We ran r²SCAN + transition-state theory with r²SCAN vibrations on the Si vacancy on the Ru/Si-terminated (110) surface of CsCl-type RuSi (ideal bulk-truncated surface) (remark: this method missed its lab check on pure metals' adatoms) and found that its base-10 logarithm of the defect diffusion coefficient (cm²/s) parallel to [001] at 300 °C is -8.4, its decimal logarithm of the thickness-weighted surface mass diffusivity δD in cm³/s at 100 °C, [001] direction, in the stoichiometric crystal is -52.2, its decimal logarithm of the thickness-weighted surface mass diffusivity δD in cm³/s at 300 °C, [001] direction, in the stoichiometric crystal is -37.5 and its decimal logarithm of the thickness-weighted surface mass diffusivity δD in cm³/s at 400 °C, [001] direction, in the stoichiometric crystal is -33.4. We ran RPBE + transition-state theory with r²SCAN vibrations on the Al adatom on Al/Cu-terminated θ-CuAl2(101) (surface atoms displaced to the lowest-energy structure found in the as-cut cell) (remark: the same calculation in r2SCAN missed its lab check on pure metals' adatoms; this form of the face wouldn't be stable in equilibrium; the path runs obliquely to this direction) and found that its log10 of the defect diffusivity perpendicular to [-1-11] in cm²/s at 300 °C is -5.7, its log10 surface mass diffusivity δD [cm³/s], stoichiometric crystal, across [-1-11], 100 °C is -23.2, its log10 surface mass diffusivity δD [cm³/s], stoichiometric crystal, across [-1-11], 300 °C is -17.9 and its log10 surface mass diffusivity δD [cm³/s], stoichiometric crystal, across [-1-11], 400 °C is -16.5. When a self-adatom on bcc Mo(321) (ideal bulk-truncated surface) is calculated with PBEsol + transition-state theory with r²SCAN vibrations (remark: the same calculation in r2SCAN missed its lab check), the base-10 logarithm of the defect diffusion coefficient (cm²/s) parallel to [-111] at 300 °C is -8.1, the log₁₀ δD (surface mass transport, cm³/s, 100 °C, along [-111]) is -27.2, the log₁₀ δD (surface mass transport, cm³/s, 300 °C, along [-111]) is -21.1 and the log₁₀ δD (surface mass transport, cm³/s, 400 °C, along [-111]) is -19.4. When Al vacancy in Al3Zr (I4/mmm) (D023 structure) is calculated with RPBE + transition-state theory with r²SCAN vibrations (remark: the same calculation in r2SCAN missed its lab check on diffusion in compounds), the log₁₀(Dd / cm² s⁻¹) of the defect itself at 300 °C, perpendicular to the c axis is -10.1. When the Al adatom on a CsCl-type NiAl(211) surface terminated by both Al and Ni atoms (ideal bulk-truncated surface) is calculated with r²SCAN + transition-state theory with r²SCAN vibrations (remark: this method missed its lab check on pure metals' adatoms), the log10 of the defect diffusivity perpendicular to [01-1] in cm²/s at 300 °C is -10.2, the log10 surface mass diffusivity δD [cm³/s], stoichiometric crystal, across [01-1], 100 °C is -25.4, the log10 surface mass diffusivity δD [cm³/s], stoichiometric crystal, across [01-1], 300 °C is -19.9 and the log10 surface mass diffusivity δD [cm³/s], stoichiometric crystal, across [01-1], 400 °C is -18.4. When a Si_i center in titanium monosilicide (TiSi) (Pnma) is calculated with PBEsol + transition-state theory with r²SCAN vibrations (remark: the same calculation in r2SCAN missed its lab check on diffusion in compounds), the log10 Dd ∥ c (defect diffusivity in cm²/s, T = 300 °C) is -15.5. When Cu–vacancy pair on the Al sublattice in Cu3Al (Pmmn) (axes labelled so that a is shorter than b) is calculated with r²SCAN + transition-state theory with r²SCAN vibrations (remark: this method missed its lab check on diffusion in compounds; its lowest form is Cu vacancy plus 2 × Cu on Al's site), the log10 of the defect diffusion coefficient along the b axis in cm²/s at 300 °C is -11.4. When the Si adatom on Si-terminated C40 TaSi2(10-10) (top atoms shifted to the lowest form found in the cut's own cell) is calculated with r²SCAN + transition-state theory with r²SCAN vibrations (remark: this method missed its lab check on pure metals' adatoms; its lowest form is Si vacancy plus 2 × Si adatom; a lower path may exist; this form of the face wouldn't be stable in equilibrium), the base-10 logarithm of the defect diffusion coefficient (cm²/s) parallel to [010] at 300 °C is -13.1. When a Si_i center in palladium monosilicide (PdSi) (Pnma) is calculated with r²SCAN + transition-state theory with r²SCAN vibrations (remark: this method missed its lab check on diffusion in compounds; its lowest form is Si on Pd's site plus Pd interstitial), the log10 of the defect diffusion coefficient along the b axis in cm²/s at 300 °C is -8.9. When V_Ca–V_Si complex in calcium disilicide (CaSi2) (R-3m) is calculated with PBEsol + transition-state theory with r²SCAN vibrations (remark: the same calculation in r2SCAN missed its lab check on diffusion in compounds), the log₁₀(Dd / cm² s⁻¹) of the defect itself at 300 °C, perpendicular to the c axis is -7.2. When the rhodium adatom on the mixed aluminum–rhodium termination of CsCl-type RhAl(211) (ideal bulk-truncated surface) is calculated with r²SCAN + transition-state theory with r²SCAN vibrations (remark: this method missed its lab check on pure metals' adatoms; uses lower magnetic states in which it wasn't relaxed; this ideal face wouldn't be stable in equilibrium), the base-10 logarithm of the defect diffusion coefficient (cm²/s) parallel to [01-1] at 300 °C is -19.9, the decimal logarithm of the thickness-weighted surface mass diffusivity δD in cm³/s at 100 °C, [01-1] direction, in the stoichiometric crystal is -52.9, the decimal logarithm of the thickness-weighted surface mass diffusivity δD in cm³/s at 300 °C, [01-1] direction, in the stoichiometric crystal is -37.3 and the decimal logarithm of the thickness-weighted surface mass diffusivity δD in cm³/s at 400 °C, [01-1] direction, in the stoichiometric crystal is -33.0. We ran PBEsol + transition-state theory with r²SCAN vibrations on a Si_i center in Ru2Si (Pnma) (remark: the same calculation in r2SCAN missed its lab check on diffusion in compounds; a lower path may exist) and found that its log10 of the defect diffusion coefficient along the a axis in cm²/s at 300 °C is -10.3. We ran RPBE + transition-state theory with r²SCAN vibrations on Al on Cu's site paired with one Cu vacancy in Cu2Al3 (P-3m1) (remark: the same calculation in r2SCAN missed its lab check on diffusion in compounds; a lower path may exist) and found that its log₁₀(Dd / cm² s⁻¹) of the defect itself at 300 °C, perpendicular to the c axis is -8.7. When the Si vacancy on Mo/Si-terminated A15 Mo3Si(100) (non-reconstructed surface, lowest-γ termination) is calculated with RPBE + transition-state theory with r²SCAN vibrations (remark: the same calculation in r2SCAN missed its lab check on pure metals' adatoms; a lower path may exist), the log10 of the single-defect diffusivity D in cm²/s at T = 300 °C along the faster of two orthogonal in-plane directions is -22.0, the stoichiometric-crystal log₁₀ of the surface mass-transport coefficient δD in cm³/s at 100 °C, along the easier of two perpendicular surface diffusion directions is -77.5, the stoichiometric-crystal log₁₀ of the surface mass-transport coefficient δD in cm³/s at 300 °C, along the easier of two perpendicular surface diffusion directions is -52.9 and the stoichiometric-crystal log₁₀ of the surface mass-transport coefficient δD in cm³/s at 400 °C, along the easier of two perpendicular surface diffusion directions is -46.0. When Al vacancy in Al4Ca (I4/mmm) is calculated with PBEsol + transition-state theory with r²SCAN vibrations (remark: the same calculation in r2SCAN missed its lab check on diffusion in compounds), the log10 Dd ∥ c (defect diffusivity in cm²/s, T = 300 °C) is -3.5. When a V_Si center in diplatinum silicide (Pt2Si) (I4/mmm) is calculated with PBEsol + transition-state theory with r²SCAN vibrations (remark: the same calculation in r2SCAN missed its lab check on diffusion in compounds; a lower path may exist), the log₁₀(Dd / cm² s⁻¹) of the defect itself at 300 °C, perpendicular to the c axis is -27.4.